First-principles data

| formula | symmetry | system | functional | volume per atom [Å3/atom] |
|---|---|---|---|---|
| Hf2Cu7 | P3m1 | no spin | r²SCAN | 13.6 |
| Y2Fe3RhGe4 | P-4m2 | - | r²SCAN | 17.0 |
| BiGa3O6 | Pnma | - | r²SCAN+rVV10 | 11.0 |
| Ba3ScRhBi4 | P2_12_12_1 | - | r²SCAN | 35.8 |
| Ti3Os2O10 | P4_2/mnm | - | r²SCAN+U | 10.6 |
| manganese(I) fluoride | P-4m2 | - | r²SCAN+U+rVV10 | 16.0 |
| La2FeVO6 | P2_1/c | - | r²SCAN+U | 12.2 |
| Ca2WAl | P2/m | - | r²SCAN | 30.1 |